First-principles data

With revPBE, we obtain for In substituting for Hf in SnHfGe2 [R3m] (1 in 7) (remark: doubtful: it includes the strain energy of another functional's geometry) a substitution energy of -0.1 eV.